r2SCAN+rVV10 gives NiCoRu2Si8 (P2/m, #10) (P = 3 GPa) a mean density of states in a window of roughly ±0.4 eV centred on E_F of 0.355 states/eV per atom.